Calculated properties

CaBi in P4/mmm, neutral interstitial C atom, supercell of 32 atoms by SG4 (remark: doubtful) → density of states N(E) averaged over approximately EF ± 0.4 eV 0.401 states/eV per atom
Ta5GaSi2 in I4/mcm, neutral missing Ta atom (4-fold site), 32-site supercell, all Δμ = 0 relative to the elemental phases by r2SCAN+SOC → formation energy 3.78 eV
EuHCl (europium hydride chloride) in P4/nmm by PBEsol → c44 32.10 GPa, maximum site-projected spin moment 6.709 μ_B, Poisson's ratio νH in the Hill approximation 0.244, polycrystalline longitudinal sound velocity 3.842 km/s, S-wave velocity of the polycrystalline material 2.236 km/s, elastic Debye temperature θD 284.8 K
CrPt5 (110) in P4/mmm, t_film = 3.8 Å by HSE06 (remark: doubtful) → vacuum work function 5.50 eV
NiCuIn4 in P4/mmm, (101) surface, 14.3 Å film by LDA (remark: doubtful) → density of states N(E) averaged over approximately EF ± 0.2 eV 0.470 states/eV per atom
Ru3AuAl4 in Pmmm, substitutional Si on the Al site (next to 6 Al and 8 Ru), 1 in every 16 substituted by MACE-MPA-0 (machine-learned potential) → ΔE_sub 0.15 eV
Ag4Hg2Sn2SeS3Te4 in Cm by PET-OMAD-S (machine-learned potential) → Hill-averaged shear modulus GH 12.44 GPa, Young's modulus (Voigt–Reuss–Hill average) 34.24 GPa, frequency of the highest optical mode at Γ in the computed cell 297.3 cm^-1, mixing energy relative to Ag2HgSnSe2Te2 and Ag2HgSnS2Te2 in the Fmm2 structure -0.455 meV atom⁻¹, Poisson's ratio νH in the Hill approximation 0.377, polycrystalline longitudinal sound velocity 3.141 km/s
CuFeBr3I in P1 by LDA → maximum site-projected spin moment 3.673 μ_B
ordered Si3.5Ge2.5C in C2, neutral C-on-Ge antisite defect (site 3 of 3), 56-site supercell, all Δμ = 0 relative to the elemental phases by r2SCAN+SOC (remark: doubtful: it includes the strain energy of another functional's geometry) → formation energy 1.63 eV
Ta3MoAs3P (010) in Cm, t_film = 6.7 Å by PBEsol → surface energy γ 2.51 J m-2
Ag2Al2SSe3 in C2 by TASK (remark: doubtful) → hole effective mass (harmonic mean over directions) 0.808 m₀
Zr2Ti3N5 in Immm, neutral Ti vacancy (site 1 of 2), 50-atom cell, from the pure elements by PBEsol → formation energy 2.96 eV
Li2TlCl3, (010) film, about 8 Å thick (on the ordered crystal's own axes), with Rb for the outermost Tl by LDA → E_vac − E_CBM 2.14 eV
TiCoSn (100) in Pnma, t_film = 12.4 Å by LDA → density of states N(E) averaged over approximately EF ± 0.2 eV 0.660 states/eV per atom
CoPTe (010) in P21/c, t_film = 11.5 Å by OFR2 → vacuum work function 4.72 eV
CsPb2Cl5 in Immm, (100) surface, 8.7 Å film by r2SCAN → ionization potential 6.61 eV
Li2CdSiTe2Se2 in C2 by LDA → V/N 25.6 Å³/atom
SrAuIn2Ge in I4mm, substitutional Hf on the Sr site, 1 in every 5 substituted by r2SCAN (remark: doubtful: it includes the strain energy of another functional's geometry) → ΔE_sub 3.93 eV
ordered PdNiGe1.25Si0.75 in Pm, substitutional Al on the Ni site (next to 5 Ge, 3 Ni, 1 Pd and 1 Si), 1 in every 8 substituted by PBEsol → ΔE_sub 1.46 eV
Y2Au2In in P4/mbm, neutral Y self-interstitial, supercell of 30 atoms by HSE06 → density of states N(E) averaged over approximately EF ± 0.4 eV 0.426 states/eV per atom
Pt2Al3, slab model of the (11-20) surface, thickness ≈ 8 Å, Ga substituted for the outermost Al by r2SCAN → calculated bandgap energy 0.00 eV
V2Pt3 in I4/mmm, neutral interstitial C atom, supercell size: 25 atoms, chemical potential limit: Pt-rich by PET-OMat-S (machine-learned potential) → formation energy 0.83 eV
MgMoF6 in C2/m, substitutional O on the F site (site 1 of 2), 1 in every 24 substituted by HSE06+D3(BJ) (remark: doubtful: it includes the strain energy of another functional's geometry) → ΔE_sub 0.73 eV
Ta2MoN3 (11-20) in P-6m2, t_film = 8.7 Å by SCAN+rVV10 → density of states N(E) averaged over approximately EF ± 0.2 eV 0.384 states/eV per atom